First-principles data

1. stibnite Sb2S3 [Pnma, no. 62], strontium incorporated on the antimony sublattice, on the 4c site with 6 S neighbours at a mean 2.84 Å: r2SCAN+rVV10 with HSE06 band edges (remark: this method missed its lab check) highest stable charge 1 e, lowest stable charge -1 e
2. MgZnSe2 [P-4m2], interstitial N, an ordered alloy: r2SCAN+rVV10 with HSE06 band edges (remark: a lower state may be missing) highest stable charge 1 e, lowest stable charge -1 e
3. ordered In0.25Al0.75P [P-43m, no. 215], palladium incorporated on the indium sublattice, an ordered alloy: HSE06 highest stable charge 1 e, lowest stable charge -2 e
4. ordered AlSb0.5As0.5 [P-4m2, no. 115], sulfur incorporated on the arsenic sublattice, an ordered alloy: r2SCAN+rVV10 with HSE06 band edges (remark: a further charge may be stable; this method missed its lab check) highest stable charge 1 e, lowest stable charge 0.00 e
5. InAlP2 [P-4m2], interstitial Cu: DD-RSH-CAM (remark: a lower state may be missing; this method missed its lab check) highest stable charge 1 e, lowest stable charge 0.00 e
6. ordered In0.25Al0.75As [P-43m, no. 215], fluorine incorporated on the arsenic sublattice, an ordered alloy: DD-RSH-CAM (remark: a further charge may be stable) highest stable charge 2 e
7. ordered In0.125Al0.875N [Cm, no. 8], scandium incorporated on the indium sublattice, an ordered alloy: DD-RSH-CAM highest stable charge 1 e, lowest stable charge 0.00 e
8. YAG (Y3Al5O12) [Ia-3d, no. 230], copper incorporated on the aluminum sublattice, on the 16a site with 6 O neighbours at a mean 1.92 Å: DD-RSH-CAM (remark: the carriers may be the host's own; a charge may not be stable; this method missed its lab check) highest stable charge 2 e
9. Ga7AlAs8 [F-43m], Re on Ga's site, an ordered alloy, on the 4a site with 4 As neighbours at a mean 2.46 Å: HSE06 highest stable charge 1 e, lowest stable charge 0.00 e
10. ordered Ga0.75Al0.25P [P-43m, no. 215], boron interstitial defect, an ordered alloy: HSE06 (remark: a lower state may be missing; a charge may not be stable; a further charge may be stable; this method missed its lab check) highest stable charge 3 e
11. rhombohedral Bi2Te3 [R-3m], W on Bi's site: r2SCAN+rVV10 with HSE06 band edges (remark: a charge may not be stable; this method missed its lab check) highest stable charge 3 e
12. zincblende BAs, lithium incorporated on the boron sublattice: HSE06 (remark: a further charge may be stable) highest stable charge 1 e, lowest stable charge -2 e